Computed values

crystal & symmetry & system & theory & shortest distance between the two Lu atoms [Å] \\
\hline
LuCd$_{8}$S$_{9}$ & Cm & close dopant pair & r2SCAN & 4.209 \\